Calculations on an O atom (neighbours In at 2.07 Å (which has 6 O), In at 2.10 Å (5 O), In at 2.12 Å (5 O); 2.43 Å from the defect) at an O vacancy (charge +2; the missing O was bonded to 2 In, 1 Ga and 1 Zn; nearest metals Zn at 2.2 Å, In at 2.5 Å, In at 2.6 Å, Ga at 3.0 Å and Ga at 3.3 Å) in low-density a-InGaZnO4 model with ρ = 5.53 g·cm⁻³ with r2SCAN with half a core hole (remark: such values missed their lab check; a learned potential made the glass; includes a lasting rearrangement of the glass) yield an O K-edge onset energy relative to that of the same atom in the defect-free cell of -0.71 eV and a centre-of-gravity shift of the O K-edge absorption spectrum with respect to the same atom in the defect-free cell of -0.20 eV. Calculations on the reaction O-SiMe3* + NH2 → O-SiMe2(CH2)* + NH3 (hydrogen abstraction by a radical; following O-H* + SiMe3(NMe2) → O-SiMe3* + HNMe2; the grafted Si is bonded to one O of the surface) on α-cristobalite SiO2(101) with 4.9 single silanols per nm² (1.63 nm² cell) with rev-vdW-DF2//r2SCAN+rVV10 (remark: not checked against measurements; depends on whether the radical takes a hydrogen bond) yield a transition-state energy relative to the adsorbed state of 0.49 eV, a relative energy of the transition state (zero = separated reactants) of 0.03 eV and a barrier for the back reaction of the adsorbed products of 0.58 eV.